Simulation summary

## CaHf5TiTaCo7Sb8 (space group R3m)
DFT (r2SCAN) results
ΔHf: -0.7 eV atom⁻¹

## BeZn8As6 (space group P2_1)
DFT (r2SCAN) results
mean atomic volume: 19 Å³ per atom

## Zn4Ta2O9 (space group P-3c1)
r2SCANh results
mean atomic volume: 11 Å³ per atom

## ZnGa2SnP4 (space group I-4), temperature: 300, grain: 20
DFT (r2SCAN) results
r2SCAN Boltzmann-transport lattice thermal conductivity κl along the best-conducting direction at 300 K: 48.41 W/m-K
r2SCAN-BTE orientationally averaged lattice thermal conductivity at 300 K in the isotopically pure limit: 54.08 W/m-K
fractional four-phonon contribution to the inverse lifetime of heat-carrying phonons at 300 K from Boltzmann transport theory at the r2SCAN level: 11.8 %
thermal-conductivity-weighted median phonon mean free path at 300 K from r2SCAN BTE calculations: 506.4 nm
BTE-calculated LTC along the a axis at 300 K using r2SCAN: 48.41 W/m-K
component of the lattice thermal conductivity tensor along b at 300 K (DFT-r2SCAN, BTE): 48.41 W/m-K

## Zr3Cu2AlN (space group Fd-3m)
DFT-PBEsol results
mean atomic volume: 15 Å³ per atom

## HfTa2O7 (space group Pnna)
hybrid DFT (HSE06) results
theoretical energy gap: 4.5 eV

## BaVO3 (space group C222_1)
r2SCAN+U results
mass per unit volume: 5.96 g/cm³
decomposition energy ΔEd (compound minus competing phases): 59 meV per atom

## Li3Ti2O5 (space group C2/m)
r2SCAN+U results
total magnetic moment per atom: 0.0 μ_B/atom

## SbS2 (space group P-3m1)
r2SCAN+rVV10 results
total magnetic moment per atom: 0.0 μ_B/atom

## CaMg2Sb2 (space group Fdd2), (011) slab
r2SCAN+rVV10 results
surface formation energy: 0.5 J/m²

## Fe3Co2NiSi2 (space group P-4m2)
r2SCAN+DMFT at 600 K with a fixed double counting, paramagnetic, with an assumed rate for phonons results
dc resistivity ρ at T = 600 K (DMFT): 165 uOhm cm
DFT+DMFT thermopower S(600 K): -35 uV/K

## Zn2In (space group P6_3/mmc)
DFT (r2SCAN) results
mean atomic volume: 19 Å³ per atom

## YTiRuO6 (space group Pna2_1)
DFT (r2SCAN) results
theoretical energy gap: 1.2 eV

## InGa3N4 (space group Pmn2_1), (010) slab
DFT (r2SCAN) results
valence band maximum below the vacuum level: 5.4 eV

## Be2B2O5 (space group Pna2_1)
DFT (r2SCAN) results
ΔHf: -2.8 eV atom⁻¹

## Ca2Bi2Te2S3 (space group P-3m1)
r2SCAN+rVV10 results
ΔHf: -1.3 eV atom⁻¹